[HSE06] H interstitial near the amorphous HfO2/amorphous In2O3 interface, 3.0 Å inside a-HfO2 from interface 2, coordinated by 1 O (q = +1) or 3 Hf (q = -1) (remark: one site in one model; one charge is only metastable; not converged with the cell's size; this method missed its lab check): +1/-1 trap level above the valence band edge of amorphous In2O3 = 3.42 eV, CTL (+1/-1) depth below the a-In2O3 CBM = -1.38 eV, +1/-1 trap level above the valence band edge of amorphous HfO2 = 3.44 eV, CTL (+1/-1) depth below the a-HfO2 CBM = 2.12 eV